Simulation summary

Formula	Space group	Functional	Remark	Result
In3Ga2AlSb6	Pmm2	r2SCAN+D3(BJ)-ATM	-	reciprocal of the direction-averaged inverse hole effective mass 0.072 m_e
MgSe₂Te₃Zn₄	R3m, no. 160	r2SCAN	-	reciprocal of the direction-averaged inverse hole effective mass 0.302 m_e
Ga2SSe2	Cm	PBEsol	-	reciprocal of the direction-averaged inverse hole effective mass 0.757 m_e; shear modulus (VRH average) 21.16 GPa; polycrystalline Young's modulus (Hill) 52.28 GPa; isotropic Poisson ratio (VRH) 0.236; polycrystalline longitudinal sound velocity 3.610 km s⁻¹
BaLaNO	R3m, no. 160	SCAN+rVV10	-	reciprocal of the direction-averaged inverse hole effective mass 1.111 m_e
AgLi₂NaS₄Sr₂	Cm, no. 8	r2SCAN	-	reciprocal of the direction-averaged inverse hole effective mass 0.761 m_e; largest normal-mode wavenumber at the simulation cell's Brillouin-zone center 333.7 1/cm; E_mix (ref. NaLi₃Sr₂S₄ and NaAg₃Sr₂S₄, both Cm) 4.009 meV atom⁻¹
Y2ScAlS6	R3	optB88-vdW	-	reciprocal of the direction-averaged inverse hole effective mass 0.534 m_e
LaRbSSe	R3m, no. 160	PBEsol	-	reciprocal of the direction-averaged inverse hole effective mass 0.701 m_e; shear modulus (VRH average) 21.39 GPa; polycrystalline Young's modulus (Hill) 53.94 GPa; C11 73.36 GPa; C12 22.99 GPa
lead strontium sulfide (PbSr₃S₄)	P4/mmm, no. 123	PBEsol	-	reciprocal of the direction-averaged inverse hole effective mass 0.214 m_e; shear modulus (VRH average) 32.59 GPa; polycrystalline Young's modulus (Hill) 81.64 GPa; C11 98.33 GPa; C12 48.75 GPa
Cd₂MgO₃SZn	Pm, no. 6	rMS-RPBEl	-	reciprocal of the direction-averaged inverse hole effective mass 0.489 m_e
Br₂Sr₂Te	R-3m, no. 166	LDA	-	reciprocal of the direction-averaged inverse hole effective mass 0.614 m_e; shear modulus (VRH average) 10.04 GPa; polycrystalline Young's modulus (Hill) 25.95 GPa; C11 47.32 GPa; C12 14.65 GPa
rubidium sodium silver oxide (RbNa₂AgO₂)	Pnnm, no. 58	mBJ	doubtful	reciprocal of the direction-averaged inverse hole effective mass 5.259 m_e
Mg₄P₂RbSb	P4/mmm, no. 123	MVS	-	reciprocal of the direction-averaged inverse hole effective mass 1.057 m_e
silver magnesium iodide (Ag₂MgI₄)	P-42m, no. 111	GFN1-xTB (tight binding)	-	reciprocal of the direction-averaged inverse hole effective mass 0.920 m_e; shear modulus (VRH average) 6.67 GPa; polycrystalline Young's modulus (Hill) 17.47 GPa; C11 20.52 GPa; C12 11.48 GPa
strontium platinum oxide (SrPtO₃)	P6₃mc, no. 186	PBEsol	-	reciprocal of the direction-averaged inverse hole effective mass 2.054 m_e; C11 101.7 GPa; C12 30.49 GPa; C13 28.57 GPa; C33 272.8 GPa
Sn2ZrF8	C2/m	rVV10	-	reciprocal of the direction-averaged inverse hole effective mass 1.045 m_e
Al2Ga2Sb3As	P3m1	r2SCAN	-	reciprocal of the direction-averaged inverse hole effective mass 0.145 m_e
strontium tin sulfide (SrSnS₂)	Pm, no. 6	PBEsol	doubtful: the gap is so narrow that the bands may be inverted	reciprocal of the direction-averaged inverse hole effective mass 0.086 m_e
GaIn₅S₃Se₃	P3m1, no. 156	r2SCAN+rVV10	-	reciprocal of the direction-averaged inverse hole effective mass 0.296 m_e
Li3AuCl4	R3m	PBEsol	doubtful	reciprocal of the direction-averaged inverse hole effective mass 3.424 m_e
Cd₂CsKOSe₂	Cm, no. 8	LDA	-	reciprocal of the direction-averaged inverse hole effective mass 0.562 m_e; E_mix (ref. Cs₂Cd₂OSe₂ and K₂Cd₂OSe₂, both C2/m) 8.524 meV atom⁻¹
CuLiS₂Se₂SnZn	P1, no. 1	LDA	-	reciprocal of the direction-averaged inverse hole effective mass 0.344 m_e
cesium rubidium calcium iodide (CsRbCaI₄)	I4mm, no. 107	LDA	-	reciprocal of the direction-averaged inverse hole effective mass 1.399 m_e
AlInPSb	P222₁, no. 17	r2SCAN	-	reciprocal of the direction-averaged inverse hole effective mass 0.175 m_e; shear modulus (VRH average) 32.71 GPa; polycrystalline Young's modulus (Hill) 83.33 GPa; isotropic Poisson ratio (VRH) 0.274; Vickers hardness predicted by an empirical model 4.939 GPa
Be₄MgS₂Se₃	Imm2, no. 44	TASK	doubtful	reciprocal of the direction-averaged inverse hole effective mass 0.776 m_e
Cd4Br3Cl5	Pm	LDA	doubtful	reciprocal of the direction-averaged inverse hole effective mass 1.147 m_e
LiNbS3	R3c	MS2	-	reciprocal of the direction-averaged inverse hole effective mass 0.791 m_e
AgLaTe2	R-3m	rev-vdW-DF2	-	reciprocal of the direction-averaged inverse hole effective mass 0.493 m_e
cesium mercury lead sulfide (Cs₂Hg₃Pb₂S₈)	P-1, no. 2	r2SCAN	-	reciprocal of the direction-averaged inverse hole effective mass 1.193 m_e
H₂La₂SeTe	P-6m2, no. 187	LDA	-	reciprocal of the direction-averaged inverse hole effective mass 0.399 m_e
MgS₂TeZn₂	P3m1, no. 156	mBEEF	-	reciprocal of the direction-averaged inverse hole effective mass 0.326 m_e
Rb4CsH5	R-3m	TM	doubtful	reciprocal of the direction-averaged inverse hole effective mass 0.861 m_e
manganese vanadium oxide (Mn₂VO₄)	C2/m, no. 12	r2SCAN	not the ground state	reciprocal of the direction-averaged inverse hole effective mass 1.229 m_e; shear modulus (VRH average) 36.80 GPa; polycrystalline Young's modulus (Hill) 102.3 GPa; highest spin magnetic moment among all atomic sites 4.034 μ_B; isotropic Poisson ratio (VRH) 0.390; polycrystalline longitudinal sound velocity 6.784 km s⁻¹